First-principles data

LiBaH3 (Pm-3m) by G0W0@r2SCAN, before the exciton => theoretical G₀W₀ quasiparticle gap (excitonic effects neglected) 4.26 eV
CsF₃ (cesium fluoride) (R-3m, no. 166) by G0W0@r2SCAN, before the exciton => theoretical G₀W₀ quasiparticle gap (excitonic effects neglected) 6.41 eV
CsCuCd2Se3 (Ama2) by G0W0@r2SCAN, before the exciton => theoretical G₀W₀ quasiparticle gap (excitonic effects neglected) 0.35 eV
HgInAlS₄ (mercury indium aluminum sulfide) (I-4, no. 82) by G0W0@r2SCAN, before the exciton => theoretical G₀W₀ quasiparticle gap (excitonic effects neglected) 2.96 eV
Hg₃TaOF₅ (P1, no. 1) by G0W0@r2SCAN, before the exciton => theoretical G₀W₀ quasiparticle gap (excitonic effects neglected) 4.15 eV